Computed values

Compound  Symmetry  Theory  Result
CuFeSe4  P21/c  r²SCAN + spin-orbit coupling  magnetic anisotropy constant K 0.46 MJ/m³; E_MCA 0.33 meV per magnetic atom
monoclinic Rb3VF6  C2/m  r²SCAN + spin-orbit coupling  magnetic anisotropy constant K 0.0043 MJ/m³; E_MCA 0.0050 meV per magnetic atom
hexagonal Mg2Co3P  P63/mmc  r²SCAN + spin-orbit coupling  magnetic anisotropy constant K 1.00 MJ/m³; E_MCA 0.16 meV per magnetic atom
monoclinic CuTiTe2  P21/m  r²SCAN + spin-orbit coupling  magnetic anisotropy constant K 0.013 MJ/m³; E_MCA 0.0078 meV per magnetic atom
orthorhombic Ni6Pt5Cu  Immm  r²SCAN + spin-orbit coupling  magnetic anisotropy constant K 0.59 MJ/m³; E_MCA 0.095 meV per magnetic atom; μ₀H_a 2.8 T; magnetic hardness parameter 1.63; theoretical maximum energy product 56 kJ/m³
MoCoNi  Imm2  r²SCAN + spin-orbit coupling  magnetic anisotropy constant K 0.24 MJ/m³; E_MCA 0.055 meV per magnetic atom
tetragonal Hf5MnRu4  P4/mmm  r²SCAN + spin-orbit coupling  magnetic anisotropy constant K 0.12 MJ/m³; E_MCA 0.13 meV per magnetic atom
rhombohedral VNiRh2  R-3m  r²SCAN + spin-orbit coupling  magnetic anisotropy constant K -0.065 MJ/m³; E_MCA -0.012 meV per magnetic atom
orthorhombic ScV4Si3  Amm2  r²SCAN + spin-orbit coupling  magnetic anisotropy constant K 0.081 MJ/m³; E_MCA 0.014 meV per magnetic atom
trigonal RaFeTeO6  P312  r²SCAN + spin-orbit coupling  magnetic anisotropy constant K 1.19 MJ/m³; E_MCA 1.0 meV per magnetic atom; μ₀H_a 9.0 T; magnetic hardness parameter 3.66; theoretical maximum energy product 22 kJ/m³
μ-Mo6Co7  -  r²SCAN + spin-orbit coupling  magnetic anisotropy constant K -1.47 MJ/m³; E_MCA -0.22 meV per magnetic atom
monoclinic VSe2  C2/m  r²SCAN + spin-orbit coupling  magnetic anisotropy constant K 0.38 MJ/m³; E_MCA 0.15 meV per magnetic atom; μ₀H_a 4.6 T; magnetic hardness parameter 3.36; theoretical maximum energy product 8 kJ/m³
hexagonal Zn2Cr3O8  P63mc  r²SCAN + spin-orbit coupling  magnetic anisotropy constant K -0.031 MJ/m³; E_MCA -0.0087 meV per magnetic atom
monoclinic Na2InCrO4  P2/m  r²SCAN + spin-orbit coupling  magnetic anisotropy constant K 0.040 MJ/m³; E_MCA 0.023 meV per magnetic atom
tetragonal Fe5B3  I4/mcm  r²SCAN + spin-orbit coupling  magnetic anisotropy constant K -0.20 MJ/m³; E_MCA -0.018 meV per magnetic atom
Mn3Co3Si2  R3m  r²SCAN + spin-orbit coupling  magnetic anisotropy constant K -0.16 MJ/m³; E_MCA -0.015 meV per magnetic atom